NbW3(010) (space group Cmmm) (6.7 Å film) was studied in PET-OMat-S (machine-learned potential), where its surface energy γ equals 2.99 J m⁻².
Within DFT-r2SCAN, VPt3(111) (space group Pm-3m) (6.8 Å film) (remark: doubtful) is found to have a surface energy γ of 1.95 J m⁻².
Within vdW-DF-cx, PdCd3(111) (space group Pm-3m) (4.8 Å film) (remark: doubtful: it includes the strain energy of another functional's geometry) is found to have a surface energy γ of 0.97 J m⁻².
Within SCAN, ordered Hf0.5Ti0.5O2(110) (space group I41md) (7.1 Å film) (remark: doubtful: it includes the strain energy of another functional's geometry) is found to have a surface energy γ of 1.27 J m⁻².
Within DFT-PBEsol, ordered Ga0.5Al0.5As0.5Sb0.5(11-20) (space group R3m) (4.2 Å film) is found to have a surface energy γ of 0.53 J m⁻².
The (11-20) surface of MgPb3 (space group P-6m2) (7.0 Å film) was studied in optB88-vdW, where its surface energy γ equals 0.48 J m⁻².
Within rev-vdW-DF2, B1 lead telluride(001) (19.3 Å film) (remark: doubtful: it includes the strain energy of another functional's geometry) is found to have a surface energy γ of 0.32 J m⁻².
ordered Zr0.5Ti0.5O2(001) (space group P2/c) (10.3 Å film) was studied in DFT (LDA), where its surface energy γ equals 1.30 J m⁻².
YAuZn4(11-20) (space group P6/mmm) (6.6 Å film) was studied in r2SCAN+rVV10 (remark: doubtful: it includes the strain energy of another functional's geometry), where its surface energy γ equals 1.38 J m⁻².
Within r2SCAN+D4, NaCl-type aluminum arsenide(001) (5.2 Å film) is found to have a surface energy γ of 0.51 J m⁻².
Within PET-OMat-S (machine-learned potential), the (100) surface of NaAu2CdGe2 (space group Imm2) (6.4 Å film) is found to have a surface energy γ of 0.52 J m⁻².
Within PET-MAD-S 1.6 (machine-learned potential), ordered In0.5Al0.5N(11-20) (space group P3m1) (5.0 Å film) is found to have a surface energy γ of 1.71 J m⁻².
A (100) slab of yttrium tetraboride (YB4) (space group P4/mbm) (10.5 Å film) was studied in PET-OMat-S (machine-learned potential), where its surface energy γ equals 2.24 J m⁻².
Re2N(10-10) (space group P63/mmc) (9.9 Å film) was studied in revPBE (remark: doubtful: it includes the strain energy of another functional's geometry), where its surface energy γ equals 2.80 J m⁻².
HfSe(11-20) (space group P-6m2) (7.0 Å film) was studied in DFT-PBEsol, where its surface energy γ equals 1.67 J m⁻².
Within PET-OMat-S (machine-learned potential), Fe3Ni2(110) (space group C2/m) (11.3 Å film) is found to have a surface energy γ of 2.28 J m⁻².
rutile molybdenum dioxide(001) (5.4 Å film) was studied in rVV10 (remark: doubtful: it includes the strain energy of another functional's geometry), where its surface energy γ equals 1.49 J m⁻².
Within SevenNet-0 (machine-learned potential), the (010) surface of MgZn2O3 (space group Imm2) (14.5 Å film) is found to have a surface energy γ of 0.92 J m⁻².
Within DFT-PBEsol, ordered Ge0.5Si0.5O2(001) (space group P-421m) (5.6 Å film) is found to have a surface energy γ of 1.21 J m⁻².
Within DFT-PBE, the (100) surface of Si2CGe (space group Pmn21) (8.5 Å film) (remark: doubtful: it includes the strain energy of another functional's geometry) is found to have a surface energy γ of 1.02 J m⁻².
Within DFT-PBE, CrB-type niobium monoboride(001) (space group Cmcm) (4.8 Å film) is found to have a surface energy γ of 3.26 J m⁻².
PdSn4(001) (space group Ccce) (12.8 Å film) was studied in vdW-DF-cx (remark: doubtful: it includes the strain energy of another functional's geometry), where its surface energy γ equals 0.93 J m⁻².
Within DFT-PBEsol, θ-Al2Cu(101) (space group I4/mcm) (5.6 Å film) is found to have a surface energy γ of 1.30 J m⁻².
Within DFT-r2SCAN, ordered Cd0.25Zn0.75S(11-20) (space group P3m1) (9.8 Å film) (remark: doubtful: it includes the strain energy of another functional's geometry) is found to have a surface energy γ of 0.44 J m⁻².
Within LDA+U, the (010) surface of TaVO5 (space group P21/m) (7.4 Å film) (remark: doubtful: it includes the strain energy of another functional's geometry) is found to have a surface energy γ of 0.86 J m⁻².
The (110) surface of ZrTiSi2 (space group Pmn21) (9.7 Å film) was studied in DFT-PBE (remark: doubtful: it includes the strain energy of another functional's geometry), where its surface energy γ equals 1.83 J m⁻².
The (110) surface of CsCl-type MgPd (space group Pm-3m) (6.8 Å film) was studied in LDA (VWN) (remark: doubtful: it includes the strain energy of another functional's geometry), where its surface energy γ equals 1.36 J m⁻².
ordered GaP0.8Sb0.2(100) (space group Imm2) (8.0 Å film) was studied in MACE-MPA-0 (machine-learned potential), where its surface energy γ equals 0.60 J m⁻².
LaHg2(11-20) (space group P6/mmm) (7.5 Å film) was studied in r2SCAN+D4 (remark: doubtful: it includes the strain energy of another functional's geometry), where its surface energy γ equals 1.04 J m⁻².
Within MACE-MPA-0 (machine-learned potential), the (010) surface of Pb4SnS5 (space group Immm) (5.8 Å film) is found to have a surface energy γ of 0.08 J m⁻².
A (11-20) slab of lanthanum yttrium oxide (LaYO3) (space group P3m1) (5.7 Å film) was studied in DFT-PBE, where its surface energy γ equals 1.13 J m⁻².
A (010) slab of silver indium sulfide (AgInS2) (space group Pna21) (12.3 Å film) was studied in WC (remark: doubtful: it includes the strain energy of another functional's geometry), where its surface energy γ equals 0.37 J m⁻².